DFT results

Calculations on YCoC in No. 131 with DFT (r2SCAN) yield a volume of 15.3 Å³ per atom.

Calculations on zircon-type ZrSiO<sub>4</sub>(110) covered by orthorhombic SrCaSi(100) with r²SCAN+rVV10 with HSE06 band edges yield a valence offset (film less substrate) of 5.41 eV and a conduction offset (film less substrate) of -0.241 eV.